First-principles data

r²SCAN+rVV10 gives a surface Zn atom (bonded to 3 O, and to O of the adsorbate; 1.2 Å below the adsorbate-free surface's top heavy atom) beside the adsorbed product of the step O-InMe(dmp)* + H2O → O-In(OH)(dmp)* + CH4 (earlier: InMe2(dmp) binds at O-H and loses Me as CH4; dmp = 3-dimethylaminopropyl) on hydroxylated wurtzite ZnO(0001) surface with 5.6 OH per nm² in bridge sites (coverage = 0.92/nm2) (remark: the slab has an unscreened polarization field; the product may have lower forms) a shortest Zn–O bond of 1.98 Å, a Zn-O bond length (max) of 2.02 Å and a zinc–oxygen bond distance to the adsorbate of 2.02 Å.